DFT results

When a Cl atom (bonded to Si of the surface) of reacted SiH3Cl (split into SiH3 (on Si) and Cl (on Si)) on adsorbate-free Si(100) with buckled Si-Si dimers in a p(2×2) arrangement (coverage 0.85 × 10¹⁴ cm⁻²) is calculated with r2SCAN on r2SCAN+rVV10 geometries (remark: other products may be lower), the ground-state Bader charge of Cl is -0.77 e, the net Bader charge of the core-ionized chlorine atom, core-hole charge included is -0.03 e and the adsorbate Bader electron gain in the core-hole state (overstates charge transfer) is -0.01.